{"compound": "tetragonal FeV2O4(001) surface", "method": "r2SCAN", "work function φ [eV]": 3.82}
{"compound": "NiPd5P", "space_group": "P4/mmm", "system": "(111) surface", "method": "r2SCAN", "work function φ [eV]": 4.88}
{"compound": "Sc4TiN4(310) surface", "space_group": "I4/m", "method": "r2SCAN", "work function φ [eV]": 2.39}
{"compound": "FeRhAl2(112) surface", "space_group": "I4/mmm", "method": "r2SCAN", "work function φ [eV]": 4.73}
{"compound": "C14 Laves phase NbFe2", "space_group": "P63/mmc", "system": "(21-30) surface", "method": "r2SCAN", "work function φ [eV]": 4.03}
{"compound": "YCrRu(011) surface", "space_group": "Imma", "method": "r2SCAN", "work function φ [eV]": 2.71}
{"compound": "Ti2Mn2GaC3", "space_group": "P63/mmc", "system": "(10-10) surface", "method": "r2SCAN", "work function φ [eV]": 4.22}
{"compound": "Fe2CoSb3(10-16) surface", "space_group": "P63/mmc", "method": "r2SCAN", "work function φ [eV]": 4.52}
{"compound": "YCoSi2(131) surface", "space_group": "Cmcm", "system": "non-spin-polarized", "method": "r2SCAN", "work function φ [eV]": 4.04}
{"compound": "Zr2Nb4Mn7(0001) surface", "space_group": "R-3m", "system": "non-spin-polarized", "method": "PBEsol", "work function φ [eV]": 2.98}
{"compound": "Mo4Fe4GeSi3(110) surface", "space_group": "Pmn21", "system": "non-spin-polarized", "method": "PBEsol", "work function φ [eV]": 4.52}
{"compound": "Mn2Fe3Ge(10-10) surface", "space_group": "P63/mmc", "method": "r2SCAN", "work function φ [eV]": 4.31}